Simulation summary

Ni3Cr2SbP6O24 (space group No. 146) by r2SCAN+U → plasma frequency 0.38 eV, rms Fermi velocity 0.58 ×10⁵ m/s, resistivity times mean free path 231 ×10⁻¹⁶ Ω m², lowest plasma frequency 0.33 eV, highest plasma frequency 0.41 eV, resistivity times mean free path along best axis 221 ×10⁻¹⁶ Ω m²
NbULiO6 (space group No. 14) by r²SCAN → nearest neighbours (Nb–O) 1.78 Å, nearest neighbours (U–O) 1.82 Å, nearest neighbours (Li–O) 1.95 Å
Al2Zr5C3 (space group No. 166) by r²SCAN → mean Bader charge (Zr) 1.67 e, mean Bader charge (Al) -0.95 e, mean Bader charge (C) -2.14 e
PuCs2S3 (space group No. 11) by r2SCAN+rVV10 → sizes of spin moments (with spin-orbit coupling, Pu) 3.79 μB, net spin moment (with spin-orbit coupling) 3.86 μB per formula unit
C2H6Cd3I6N2O2 (space group Pnnm) by r2SCAN+rVV10 → energy above hull 62 meV/atom, cohesive energy 3.37 eV/atom, density 4.34 g/cm³, formation energy with spin-orbit coupling -0.624 eV/atom
AlI2Cl (space group No. 8) by HSE → calculated band gap 3.41 eV
InMgF6 (space group No. 225) by r²SCAN → nearest neighbours (Mg–F) 1.96 Å, nearest neighbours (In–F) 2.07 Å
Ga3AuSr4 (space group No. 25) by r²SCAN → nearest neighbours (Au–Ga) 2.59 Å, nearest neighbours (Ga–Ga) 2.61 Å, nearest neighbours (Sr–Ga) 3.31 Å, nearest neighbours (Sr–Au) 3.33 Å
Pt14PdFe (space group No. 38) by r²SCAN → calculated band gap 0.00 eV
In3LaS6 (space group No. 11) by r2SCAN shifted to the HSE06 gap → refractive index at 589 nm (at 52° from c) 2.92, refractive index at 589 nm (along b) 2.98, refractive index at 589 nm (at 29° from a) 3.10
V5Se4S4 (space group No. 12) by r²SCAN → hole mass (at 16° from the normal to the ab plane) 0.92 m_e, hole mass (at 16° from a) 3.9 m_e, hole mass (along b) 5.3 m_e
ReZnF6 (space group No. 148) by r²SCAN → gap slope with pressure -16.5 meV/GPa, calculated gap slope with log volume 0.42 eV, calculated least direct gap slope with log volume 0.04 eV, log moment slope with log volume 0.02, hydrostatic bulk modulus 25.4 GPa